First-principles data

## bare α-Al2O3(0001), surface Al atom (bonded to 3 O, and to O of the adsorbate; 0.2 Å above the adsorbate-free surface's top heavy atom; one of 3 alike) beside intact adsorbed dicobalt hexacarbonyl tert-butylacetylene, coverage 0.73 per nm²
PBEsol ΔSCF on r2SCAN+rVV10 geometries results
remark: its lab check passed, but had no case like this; its calibration, in a metal, may not carry over; a bond of the surface opens
binding energy E<sub>b</sub> of the aluminum 2p3/2 level with respect to the vacuum level of the surface without adsorbates (calibrated to one measured line): 78.75 eV